Simulation summary

Q: What does DFT (PBE) give for the (101̄0) facet of scandium aluminum nitride ScAlN₂ (space group R3̄m, No. 166) (5.3 Å film) (remark: doubtful: it includes the strain energy of another functional's geometry)?
A: The surface energy is 2.4 J/m2.

Q: What does MACE-MPA-0 (machine-learned potential) give for the (101) ThCr2Si2-type BaRh₂As₂ surface (11.5 Å film)?
A: The surface energy is 0.7 J/m2.

Q: What does EAM (force field) give for the (010) intermetallic Ta₃Ti surface (space group Cmmm, No. 65) (9.3 Å film)?
A: The surface energy is 1.8 J/m2.

Task: estimate the DFT (PBEsol) result for the (010) NaNO₂ surface (space group Imm2, No. 44) (13.6 Å film).
Answer: surface energy 0.3 J/m2

Q: What does DFT (r2SCAN) give for the (100) intermetallic IrCu₅ surface (space group C2/m, No. 12) (6.3 Å film)?
A: The surface energy is 1.7 J/m2.

Task: estimate the DFT (PBEsol) result for the (100) surface of CaPd2As2 (space group I4/mmm) (6.4 Å film).
Answer: surface energy 0.9 J/m2

Q: What does PET-OMat-S (machine-learned potential) give for the (100) surface of FeCoNi (space group I4mm) (3.7 Å film)?
A: The surface energy is 2.4 J/m2.

Q: What does MACE-MPA-0 (machine-learned potential) give for the (001) facet of copper antimonide Cu₂Sb (space group P4/nmm, No. 129) (6.1 Å film)?
A: The surface energy is 0.3 J/m2.

Q: What does DFT (LDA) give for the (112̄0) facet of hafnium carbide HfC (space group P6₃mc, No. 186) (7.6 Å film) (remark: doubtful: it includes the strain energy of another functional's geometry)?
A: The surface energy is 0.5 J/m2.
Measurements on HfC (phase not stated) find a mean surface energy of 2.13 J/m² (1723 K, multiphase equilibrium).

Q: What does PET-MAD-S 1.6 (machine-learned potential) give for the (11-20) surface of HfSn (space group R-3m) (8.0 Å film)?
A: The surface energy is 1.3 J/m2.

Task: estimate the DFT (PBE) result for the (010) GaAlB₂N₄ surface (space group Cm, No. 8) (7.1 Å film) (remark: doubtful: it includes the strain energy of another functional's geometry).
Answer: surface energy 1.1 J/m2

Task: estimate the DFT (PBEsol) result for the (100) facet of lanthanum nickel germanide LaNi₂Ge₂ (space group I4/mmm, No. 139) (4.2 Å film).
Answer: surface energy 1.4 J/m2

Task: estimate the DFT (LDA) result for the (010) facet of zirconium hafnium oxide ZrHfO₄ (space group Pmmn, No. 59) (7.1 Å film).
Answer: surface energy 1.4 J/m2

Task: estimate the DFT (LDA) result for the (11-20) surface of Hf2Zr2CN3 (space group P-3m1) (4.7 Å film) (remark: doubtful: it includes the strain energy of another functional's geometry).
Answer: surface energy 3.3 J/m2

Q: What does PET-MAD-S 1.6 (machine-learned potential) give for the (010) intermetallic W₃Ag surface (space group Cmmm, No. 65) (6.6 Å film)?
A: The surface energy is 2.7 J/m2.

Task: estimate the MACE-MPA-0+D3(BJ) (machine-learned potential) result for the (010) Na₂SeO₄ surface (space group Fddd, No. 70) (10.4 Å film).
Answer: surface energy 0.7 J/m2

Q: What does DFT (PBE) give for the (10-10) surface of wurtzite AlN (space group P63mc) (5.4 Å film)?
A: The surface energy is 2.0 J/m2.

Task: estimate the DFT (LDA) result for the (112̄0) facet of hafnium titanium carbide HfTiC (space group R3m, No. 160) (6.3 Å film) (remark: doubtful: it includes the strain energy of another functional's geometry).
Answer: surface energy 3.1 J/m2

Task: estimate the DFT (PBE) result for the (11-20) surface of GaAlNAs (space group P3m1) (3.6 Å film).
Answer: surface energy 0.1 J/m2

Q: What does WC give for the (101̄0) intermetallic ZrTi₂ surface (space group P6/mmm, No. 191) (4.0 Å film) (remark: doubtful: it includes the strain energy of another functional's geometry)?
A: The surface energy is 2.2 J/m2.

Q: What does DFT (LDA) give for the (112̄0) GeSiCSn surface (space group R3m, No. 160) (7.4 Å film) (remark: doubtful: it includes the strain energy of another functional's geometry)?
A: The surface energy is 1.3 J/m2.

Task: estimate the DFT (PBEsol) result for the (010) facet of zirconium titanium carbide ZrTiC₂ (space group Pmmn, No. 59) (6.8 Å film) (remark: doubtful: it includes the strain energy of another functional's geometry).
Answer: surface energy 1.8 J/m2

Q: What does DFT (PBE) give for the (100) rutile-type ZrO₂ surface (space group P4₂/mnm, No. 136) (4.9 Å film)?
A: The surface energy is 1.0 J/m2.
Experimentally, ZrO2 (monoclinic, P21/c) has a mean surface energy of 3.4 J/m² (surface enthalpy, anhydrous surface, averaged over facets, calorimetry on nanoparticles).

Q: What does PET-MAD-S 1.6 (machine-learned potential) give for the (110) intermetallic Nb₃Mo₄ surface (space group C2/m, No. 12) (13.1 Å film)?
A: The surface energy is 2.7 J/m2.